Simulation summary

## Tl2NpI2Cl4 (C2/m)
r²SCAN+rVV10 results
calculated min. direct gap: 1.35 eV
calculated band gap with SOC: 1.37 eV

## LaGaZrO5 (C2/c, #15)
HSE06 results
calculated min. direct gap: 5.93 eV
calculated band gap with SOC: 5.87 eV

## C4H14Na2O9S4 (Pc, #7)
HSE06 results
calculated min. direct gap: 5.35 eV
calculated band gap with SOC: 5.34 eV

## CsAg2PSe4 (I222, #23)
HSE06 results
calculated min. direct gap: 1.63 eV
calculated band gap with SOC: 1.63 eV

## Ce2O(AsO4)2 (Cmce, #64)
HSE06 results
calculated min. direct gap: 3.81 eV
calculated band gap with SOC: 3.72 eV

## Y4N2S3 (C2/m)
HSE06 results
calculated min. direct gap: 2.39 eV
calculated band gap with SOC: 2.34 eV

## Cs3AcU2S9 (P-3m1, #164)
HSE06 results
calculated min. direct gap: 1.48 eV
calculated band gap with SOC: 1.10 eV
calculated SOC-corrected minimum direct gap: 1.13 eV

## RaPb2Br6 (P-31m, #162)
HSE06 results
calculated min. direct gap: 4.06 eV
calculated band gap with SOC: 3.41 eV
calculated SOC-corrected minimum direct gap: 3.41 eV

## MnHP2O7 (P21/c, #14)
HSE06 results
calculated min. direct gap: 3.76 eV

## LiUCl4 (I41/a, #88)
r²SCAN+U results
calculated min. direct gap: 2.41 eV
calculated band gap with SOC: 2.25 eV

## AcNpO4 (C2/c)
HSE06 results
calculated min. direct gap: 2.95 eV

## Ca6CrN5 (P63/mcm, #193)
r²SCAN results
calculated min. direct gap: 0.82 eV

## CuAsSe2 (Cm)
HSE06 results
calculated min. direct gap: 0.81 eV
calculated band gap with SOC: 0.16 eV
calculated SOC-corrected minimum direct gap: 0.78 eV

## K5AuO2Br2 (Pbam)
r²SCAN+rVV10 results
calculated min. direct gap: 2.50 eV
calculated band gap with SOC: 2.41 eV

## Fr2EuH4 (I4/mmm, #139)
HSE06 results
calculated min. direct gap: 1.84 eV

## Rb2Ca2NpO6 (C2/m, #12)
HSE06 results
calculated min. direct gap: 4.32 eV

## CsCdInF6 (Imma, #74)
HSE06 results
calculated min. direct gap: 5.41 eV
calculated band gap with SOC: 5.41 eV

## clinopyroxene LiCrGe2O6 (P21/c, #14)
r²SCAN+U results
calculated min. direct gap: 3.20 eV

## Rb2ZrBr4Cl2 (I4/mmm, #139)
HSE06 results
calculated min. direct gap: 3.77 eV
calculated band gap with SOC: 3.71 eV

## La5GaTe8 (I-4)
HSE06 results
calculated min. direct gap: 1.77 eV
calculated band gap with SOC: 1.38 eV
calculated SOC-corrected minimum direct gap: 1.49 eV

## BaCoF5 (C2/m, #12)
HSE06 results
calculated min. direct gap: 4.06 eV

## RbPd2H (Fd-3m, #227)
r²SCAN results
calculated min. direct gap: 1.01 eV

## SO3 (Ama2, #40)
HSE06 results
calculated min. direct gap: 6.66 eV
calculated band gap with SOC: 6.62 eV

## KSb2(PO4)(SO4)2 (P-1, #2)
HSE06 results
calculated min. direct gap: 5.67 eV
calculated band gap with SOC: 5.56 eV
calculated SOC-corrected minimum direct gap: 5.60 eV